When CsAlTe2 (C2/c) is calculated with r2SCAN+rVV10, the E_f is -1.00 eV/atom.